First-principles data

At the MS-B86bl level, HfSb₂ (hafnium antimonide) (P4/nmm) shows a DOS within ~0.4 eV of EF of 0.339 states/eV per atom.